{"compound": "ZnBeO2", "space_group": "I-42d", "method": "HSE06", "calculated E_g (direct) [eV]": 4.65}